Calculated properties

crystal  system  theory  remark  result
alpha-quartz silica  F_O–S_O center, lowest-energy configuration for each charge state  HSE06 hybrid DFT  not checked against measurements  lowest eigenvalue of the elastic dipole tensor in charge state -1, with the Fermi level at the VBM (positive for lattice expansion) -5.3 eV; middle of the three eigenvalues of the elastic dipole P, charge state q = -1, Fermi level pinned at the VBM, P > 0 for expansion 1.9 eV; highest principal component of the elastic dipole tensor, P_max (charge state -1, Fermi level at the valence band maximum, positive for expansion of the host) 12.1 eV
gaseous MoFCl3  name: trichlorofluoromolybdenum  G0W0@ωB97X-D3(BJ)//ωB97X-D3(BJ)  not checked against measurements  IE of occupied level 7, numbered from the top with degenerate levels merged 13.9 eV; IE of occupied level 8, numbered from the top with degenerate levels merged 14.0 eV; IE of occupied level 9, numbered from the top with degenerate levels merged 14.2 eV; IE of occupied level 10, numbered from the top with degenerate levels merged 15.8 eV; IE of occupied level 11, numbered from the top with degenerate levels merged 16.3 eV; IE of occupied level 12, numbered from the top with degenerate levels merged 16.7 eV
amorphous In-Ga oxide (In:Ga = 2:1)  Ga atom (bonded to 4 O; 3.08 Å from the defect) at interstitial H (charge +1; as a hydroxyl; nearest metals Ga at 2.6 Å, In at 2.7 Å, In at 2.8 Å, In at 2.8 Å and Ga at 3.1 Å)  r2SCAN meta-GGA  such values missed their lab check; a learned potential made the glass  C_Q (e²qQ/h) of ⁷¹Ga 7.8 MHz; electric field gradient asymmetry parameter 0.58
cubic strontium titanate  Ga_Ti  r2SCAN meta-GGA  -  gallium displacement from the lattice site in the +1 charge state 0.16 angstrom